First-principles data

formula	symmetry	system	method	remark	result
a-Ga-Zn-O (cation ratio Ga:Zn = 1:1)	-	Zn atom (bonded to 4 O at 1.96 to 2.01 Å), quenched structure 7, no defects	DFT (r2SCAN)	such values missed their lab check; a learned potential made the glass	⁶⁷Zn quadrupolar coupling constant C_Q -7.6 MHz; η_Q 0.65
clean rutile TiO2(110)	-	ordered monolayer of the alcohol C12H26O (R-OH → RO* + H*, R = dodecyl, H* on a surface anion), molecular coverage 5.23 nm⁻², 2 per periodic cell	r2SCAN+rVV10 on rev-vdW-DF2 geometries	not checked against measurements; sensitive to the slab's thickness; not every molecule is bonded to the surface; protons moved, so the layer isn't quite the equation's product	ΔE_rxn per molecule (vs uncoated surface + gas, negative if favourable) -1.94 eV
single Co atom adsorbed on Cu(100) at a biaxial strain of −3%	-	-	transition-state theory on PBEsol with r2SCAN+rVV10's prefactor	not checked against measurements	jump rate per path along the easiest diffusion direction at 25 °C 10 s⁻¹; jump rate per path along the easiest diffusion direction at 100 °C 2100 s⁻¹; jump rate per path along the easiest diffusion direction at 250 °C 940000 s⁻¹; jump rate per path along the easiest diffusion direction at 400 °C 2.8e+07 s⁻¹
wurtzite GaN	-	Mg_Ga-Mg_Ga complex, charge -1, spin 1/2, about Cs symmetry, nucleus: N with 3 Ga at 1.91 to 1.92 Å and 1 Mg at 2.06 Å, 3.2 Å from the atom with the most spin	hybrid DFT (HSE06)	-	PAW-sphere p spin population of the atom 0.050 electrons
rhombohedral LiNbO3	R3c, rhombohedral	point defect Fe_Li, atoms exchanged with reservoirs of the pure elements	r2SCAN with HSE06 band edges	not checked against measurements	formation energy with the Fermi level at midgap 0.56 eV; most stable charge state with the Fermi level at midgap 2 e
isolated slab with 6 metal-atom layers built from bulk antipolar Pbca ZrO2 in the (100) orientation	-	indexing cell 10.1 Å × 5.3 Å × 5.1 Å, HF uptake of 1 per 27 Å² per side	HSE06 on r2SCAN+rVV10 geometries	not checked against measurements; the bare film is only metastable	E_ads per HF on the clean slab (negative if exothermic) -2.170 eV
a-In-Zn-O (cation ratio In:Zn = 2:1)	-	In atom (bonded to 6 O; to 5 O without the defect; 3.71 Å from the defect) at an O vacancy holding one H (charge -1; as H on metal; the missing O was bonded to 3 In; nearest metals In at 1.7 Å, In at 1.9 Å, In at 2.2 Å, In at 3.3 Å and In at 3.7 Å)	DFT (r2SCAN)	such values missed their lab check, which had only other elements; a learned potential made the glass; it may ionize in a larger cell; metals trap two of the electrons, and in HSE06 such forms are almost never as stable as charge +1	¹¹⁵In nuclear quadrupole coupling constant (C_Q) -271 MHz; η_Q 0.70
diffusion of H along the coincidence interface between Ir(111) and N-terminated TiN(111)	-	16:13 heterointerface supercell, azimuthal angle 13.9°, misfit strain of 0.8% and 0.8% accommodated in TiN	DFT (r2SCAN)	this method missed its lab check; an idealized interface	ΔE for moving the solute from its most stable bulk Ir site to the segregation site (negative = downhill) -1.16 eV
α-cristobalite SiO2(101) with 4.9 single silanols per nm²	-	reaction Ge-O-H* + SiMe3(NMe2) → Ge-O-SiMe3* + HNMe2 (next cycle's ligand exchange; following O-H* + GeCl4 → O-GeCl3* + HCl and then O-GeCl3* + H2O → O-GeCl2(OH)* + HCl and then O-GeCl2(OH)* + H2O → O-GeCl(OH)2* + HCl and then O-GeCl(OH)2* + H2O → O-Ge(OH)3* + HCl; the grafted Ge is bonded to one O of the surface), 1.63 nm² cell	r2SCAN+rVV10	not checked against measurements	adsorption energy E_ads of the reactant (negative = exothermic) -0.98 eV; ΔE from infinitely separated reactants to infinitely separated products -1.03 eV; energy of reaction with all products still adsorbed, relative to the isolated reactants -1.37 eV; gaseous product desorption energy 0.34 eV
a-In-Ga-O (cation ratio In:Ga = 1:1)	-	O atom (bonded to 2 In and 2 Ga; 2.72 Å from the defect) at an O vacancy (charge +2; the missing O was bonded to 3 In; nearest metals In at 2.7 Å, In at 2.7 Å, Ga at 2.8 Å, In at 2.9 Å and In at 3.2 Å)	DFT (r2SCAN)	such values missed their lab check; a learned potential made the glass	¹⁷O QCC (C_Q) 3.26 MHz; η_Q 0.26
SiHI2* → SiI2* + H* on Cl-precovered, Si-terminated Mo3Si(110) (4.4 Cl/nm²)	-	1.35 nm² surface supercell	r2SCAN+rVV10//rev-vdW-DF2	the same calculation in rev-vdW-DF2 missed its lab check on clean surfaces' barriers; the clean surface's value is doubtful	transition-state destabilisation relative to the clean surface, both energies referenced to the gas (positive = less stable) -0.35 eV
o-Hf0.5Zr0.5O2(100)/a-SiO2 heterostructure	-	Zr atom (bonded to 6 O at 2.05 to 2.26 Å and 1 Si at 2.83 Å; 4.0 Å from the defect's centre; 1.4 Å into the orthorhombic Hf0.5Zr0.5O2 from the interface) at an O vacancy with added H (charge -1; 0.3 Å into the amorphous SiO2 from the interface) in a stack	PBEsol ΔSCF on HSE06 geometries	atoms' shifts narrowly missed their lab check; one small model of the interface; the alloy is an ordered stand-in; atoms move off their sites	Zr 3d CLS vs. the same atom with the defect absent -0.64 eV; Zr 3d initial-state shift referenced to the same atom without the defect -0.39 eV; core-hole screening contribution to the Zr 3d shift with respect to the same atom in the absence of the defect -0.25 eV
the gas-phase dissociative electron attachment e⁻ + La(NMe2)3 → La(NMe2)2⁻ + NMe2	-	-	B2GP-PLYP-D3(BJ)//ωB97X-D3(BJ)	not checked against measurements	thermodynamic threshold energy at 0 K 2.85 eV
interstitial O near the a-HfO2/a-InGa3Zn2O8 interface	-	at a depth of 3.1 Å in amorphous HfO2 from interface 1, bonded to 1 Hf + 2 O for q = +2 and to 4 Hf for q = -2	hybrid DFT (HSE06)	one site in one model; the defect moves or rebonds away from this site; its depth differs with its charge; this method missed its lab check	U_eff = E(q+1) + E(q−1) − 2E(q) at q = +1 0.27 eV
HfAl	Cmcm, orthorhombic	V_Al-C_i complex, in a hole beside the vacant site	r2SCAN + defect scattering theory	not checked against measurements	average residual resistivity per at.% over crystal directions, dilute limit 31.7 μΩ cm per at.%; specific residual resistivity along the a axis (dilute limit) 13.8 μΩ cm per at.%; dilute-limit defect resistivity per at.% for current along b 43.2 μΩ cm per at.%; dilute-limit defect resistivity per at.% for current along c 38.0 μΩ cm per at.%
silicon (001) (clean, 2x1 reconstruction)	-	band of the Si-H stretch of SiH bonded to three Si (one mode per cell) at the reacting site after the step SnH4(g) → SnH3* + H* (at neighbouring atoms of two dimers in one row (bare Si and bare Ge)), 2.4 nm² supercell	rev-vdW-DF2	the product may have lower forms	ω_harm 2088 cm⁻¹
freestanding (001)-oriented monoclinic ZrO2 (P21/c) thin film with a thickness of 6 cation layers	-	2x1 cell, bare film, Ce-doped at 1 Zr sites, cell area 54 Å², dopants at the surface cation sites	r2SCAN on r2SCAN+rVV10 geometries	the same calculation in r2SCAN+rVV10 missed its lab check	Ce segregation energy relative to the film center, negative when favorable -0.850 eV per Ce
O vacancy in the near-interface region of SiO2 on polar-face Al0.25Ga0.75N	-	amorphous SiO2 on Al0.25Ga0.75N(0001) (metal polarity), interface 1, 1.4 Å into the SiO2, site with 1 bonds to Ga and 2 to Si	HISS	one site in one model; includes a wider rearrangement of the stack; the carrier is trapped on other atoms nearby; not converged with the cell's size; the same calculation in HSE06 missed its lab check	U_eff = E(q+1) + E(q−1) − 2E(q) at q = +1 0.00 eV; U_eff = E(q+1) + E(q−1) − 2E(q) at q = 0 0.96 eV
polar orthorhombic (Pca21) Hf0.5Zr0.5O2 with Ba on 3.12% of the cation sites and compensating vacancies on 1.56% of the O sites	-	clamped to the polar phase's (001) plane at -1% biaxial strain, in its own lowest orientation, one quasi-random Zr16Hf15BaO63 cell	DFT (PBEsol)	not checked against measurements	energy relative to the polar o-phase (Pca2_1) film 0.0 meV per formula unit
reaction in which HO2⁻ in water oxidizes the silicon–silicon bond of the Si model cluster SiH2(SiH3)-SiH3	-	2 additional explicit water molecules, 1 M etchant, stepwise oxidation	ωB97M-V/SMD//B3LYP-D4	this method missed its lab check; the change with temperature is unreliable	Gibbs free energy barrier at 80 °C (largest rise from the reactants or any preceding minimum) 67.3 kJ/mol; log10 k (Eyring, per bond, k in s⁻¹, 80 °C, 1 M etchant) 2.9
a-Ga-Zn-O (cation ratio Ga:Zn = 1:2)	-	Zn atom (bonded to 4 O; 3.33 Å from the defect) at an O vacancy holding one H (charge +1; as H on metal; the missing O was bonded to 4 Zn; nearest metals Zn at 1.7 Å, Zn at 1.9 Å, Zn at 2.1 Å, Zn at 2.4 Å and Zn at 3.4 Å)	DFT (r2SCAN)	such values missed their lab check; a learned potential made the glass; the sign means little, as η is near 1	⁶⁷Zn quadrupolar coupling constant C_Q -15.5 MHz; η_Q 0.98
hydroxylated monoclinic HfO2 (001) with a bridging OH density of 7.6 nm⁻²	-	reaction O-H* + SiH2(NEt2)2 → O-SiH2(NEt2)* + HNEt2 (first ligand exchange), 1.06 nm² surface cell	HSE06-D3(BJ)//r2SCAN+rVV10	r2SCAN+rVV10 missed its lab check on barriers; crowded by its periodic images	highest minimum-to-saddle barrier 0.09 eV; transition state energy E_TS referenced to the non-interacting reactants -1.27 eV; reverse barrier (from the adsorbed state) 0.49 eV
*RuCl2(CO)3 + *AlH2 → *RuCl(CO)3 + *AlH2Cl on the mixed Al/Ru-terminated RuAl(110) surface	-	-	rev-vdW-DF2	this method missed its lab check	E_act vs. separately adsorbed reactants 0.80 eV
h-BN-like ZnO with 4.17% Ce and 4.17% compensating vacancies on the cation sublattice, constrained to be planar	-	cell and ions relaxed to zero stress, single Zn44Ce2O48 SQS cell	r2SCAN+rVV10	-	average Bader charge per Zn atom 1.31 e; average Bader charge per Ce atom 2.30 e; average Bader charge per O atom -1.30 e
single Al adatom on Al(111) with a 3:1 Al:W mixed surface layer	-	-	RPBE	not checked against measurements; the added element's arrangement is assumed	adatom migration barrier for hopping in the most favourable direction 0.594 eV; adatom–substrate atom exchange barrier 0.023 eV
reaction Ru(PhEt)(chd)* → Ru(cyclo[CH2CHCHCHCHCH])(PhEt)* + H* on Ru(10-15) precovered with 11.8 H per nm²	-	1.69 nm² cell, PhEt: ethylbenzene, chd: 1,3-cyclohexadiene	harmonic transition-state theory on r2SCAN+rVV10//rev-vdW-DF2	the same calculation in rev-vdW-DF2 missed its lab check on clean surfaces' barriers; the barrier may be too low, as DFT didn't follow the whole path; any barrier to entering the layer is left out; may be too fast, as any rise to the separated fragments isn't counted	log10 of the reactive sticking coefficient at 300 °C, neglecting site blocking by the layer 0.0
Mo	Im-3m, cubic	ordered alloy with Nb substituting for 1 of 16 Mo atoms, neutral Mo15Nb supercell, space group Pm-3m, uniaxial tension along [100], transverse stresses relaxed	DFT (PBEsol)	-	true tensile stress at 1% strain 3.86 GPa; true tensile stress at 2.5% strain 9.17 GPa; true tensile stress at 5% strain 17.0 GPa; true tensile stress at 7.5% strain 23.7 GPa; true tensile stress at 10% strain 28.3 GPa; true tensile stress at 11.2% strain 29.5 GPa
2H-AlN	-	point defect Mg_Al, spin state with total moment 1 μB for defect charge 0 and 0 μB for defect charge -1	HISS	from an extrapolated curve; such barriers missed their lab check, and real ones can be far lower	height of the crossing point above the initial-state minimum in the configuration coordinate diagram, hole capture at q = -1 0.02 eV
amorphous InGaZnO4 with 6.9 OH groups/nm²	-	Zn atom (bonded to 2 C, and to O of the surface) of intact adsorbed ZnEt2, at a coverage of 0.43/nm²	PBEsol ΔSCF on r2SCAN+rVV10 geometries	not checked against measurements; one small patch, and a learned potential made the glass; the surface is metastable, as it has a lower form	chemical shift of the Zn 2p3/2 binding energy relative to Zn bonded to 2 C in gaseous ZnEt2 -2.04 eV
cubic Y2O3	-	point defect Si_Y, 6-coordinate Y site, mean Y–O bond length 2.28 Å, spin-only moments 1 μB (charge 0) and 0 μB (charge -1), charge -1 in a higher-lying local minimum	DFT (r2SCAN)	one charge is never the lowest (negative U); a lower electronic state was found; one charge would lose its carrier to a band; such energies were too low in their lab check	vertical electron photoionization energy of the defect in charge state -1 0.63 eV
AlH(CH3)2* splitting into AlH(CH3)* and CH3* on the (001) facet of θ-CuAl2, Al-terminated, with 2.2 dmap ligands per nm² preadsorbed	-	1.83 nm² cell, dmap: 1-dimethylamino-2-propoxide	harmonic transition-state theory on r2SCAN+rVV10//rev-vdW-DF2	the same calculation in rev-vdW-DF2 missed its lab check on clean surfaces' barriers; the layer rearranges into a higher form than its reference, and a lower one may exist; the surface itself rearranges	log10 of the rate constant of the forward reaction in s⁻¹ at 200 °C 5.4; log10 of the rate constant of the forward reaction in s⁻¹ at 300 °C 6.8; log10 of the rate constant of the forward reaction in s⁻¹ at 400 °C 7.8
interstitial H near the a-La2O3/a-SiO2 interface	-	site in a-La2O3 at 4.0 Å from interface no. 1, bound to 1 O in the +2 state and to 2 La in the -1 state, Fermi energy at the a-La2O3 valence band edge, vs. H2 molecules	HISS	one site in one model; not converged with the cell's size; its depth differs with its charge; not checked against measurements	E_form(q = +2) -5.04 eV